First-principles data

a-InGaZnO4 terminated by OH at an areal density of 6.9 nm⁻², band of the rock of CH3 bonded to Sn (the higher in wavenumber of 2 such; 2 modes per cell) at the reacting site after the step O-SnMe3* + H2O → O-SnMe2(OH)* + CH4 (earlier: SnMe4 binds at O-H and loses Me as CH4), 1.2 nm² cell
functional: DFT-PBEsol
remark: not checked against measurements; one small patch, and a learned potential made the glass; another conformer than in r2SCAN+rVV10; the product may have lower forms
infrared intensity (per cell, field normal to the surface): 23 km/mol

gaseous P(NH2)(NHtBu)2, name: aminobis(tert-butylamino)phosphine
functional: G0W0@ωB97X-D3(BJ)//ωB97X-D3(BJ)
remark: not checked against measurements
binding energy of occupied level 21 (counted from the highest, with levels of like energy grouped): 22.3 eV
binding energy of occupied level 22 (counted from the highest, with levels of like energy grouped): 24.2 eV
binding energy of occupied level 23 (counted from the highest, with levels of like energy grouped): 26.6 eV
binding energy of occupied level 24 (counted from the highest, with levels of like energy grouped): 27.3 eV
binding energy of occupied level 25 (counted from the highest, with levels of like energy grouped): 28.1 eV